DFT results

## AlMo2C MAX phase in P6_3/mmc
r2SCAN results
density: 7.26 g/cm³
energy above competing phases: 65 meV/atom
cohesive energy: 5.79 eV/atom
states at Fermi level: 0.43 per eV per atom

## andalusite-type Al2GeO5
r2SCAN+U results
density: 3.80 g/cm³

## Nb3TiSe6 in P6_322
r2SCAN+rVV10 results
density: 6.51 g/cm³
energy above competing phases: -20 meV/atom
cohesive energy: 5.32 eV/atom
states at Fermi level: 0.07 per eV per atom

## NbCuAu4As2 in C2/m, no spin
r2SCAN+rVV10 results
density: 13.15 g/cm³
cohesive energy: 4.19 eV/atom
states at Fermi level: 0.237 per eV per atom

## MoCrGaTe4 in R3m
r2SCAN+rVV10 results
density: 6.69 g/cm³
energy above competing phases: 70 meV/atom
cohesive energy: 3.57 eV/atom
states at Fermi level: 0.28 per eV per atom

## PdAsS in P213
r2SCAN results
density: 6.59 g/cm³
energy above competing phases: -50 meV/atom
cohesive energy: 3.72 eV/atom
states at Fermi level: 0.48 per eV per atom

## LiCuFeAlO4 in P3m1
r2SCAN+U results
density: 4.70 g/cm³
energy above competing phases: 35 meV/atom

## ZrMgAs2Se6 in Pmc2_1
r2SCAN+rVV10 results
density: 4.79 g/cm³
energy above competing phases: 62 meV/atom
cohesive energy: 3.79 eV/atom

## Zn2OSe in P21
r2SCAN+rVV10 results
density: 5.53 g/cm³
energy above competing phases: 54 meV/atom
cohesive energy: 3.42 eV/atom

## Bi3Cu3Ni2 in C2/m
r2SCAN+rVV10 results
density: 10.59 g/cm³
energy above competing phases: 43 meV/atom
cohesive energy: 3.69 eV/atom
states at Fermi level: 0.43 per eV per atom

## Au4Tl2Se3 in Pmmn
r2SCAN results
density: 10.11 g/cm³
energy above competing phases: -11 meV/atom
cohesive energy: 3.10 eV/atom

## Ru2B3 in P6_3/mmc
r2SCAN results
density: 8.33 g/cm³
energy above competing phases: -28 meV/atom
cohesive energy: 6.59 eV/atom
states at Fermi level: 0.19 per eV per atom
experiment: density = 8.32 g/cm³ (hexagonal, theoretical density from lattice)

## TiPb2O4 in Cmc2_1, non-spin-polarized
r2SCAN+U+rVV10 results
density: 8.57 g/cm³

## Zr2S5 in C2/m
r2SCAN+rVV10 results
density: 3.55 g/cm³
energy above competing phases: 16 meV/atom
cohesive energy: 5.48 eV/atom
experiment: Zr2S5 (phase not stated): density = 4.1 g/cm³

## V2GaO5 in C2/c
r2SCAN+U results
density: 4.40 g/cm³
energy above competing phases: 112 meV/atom

## Sc2V9O12 in P-3m1
r2SCAN+U results
density: 5.03 g/cm³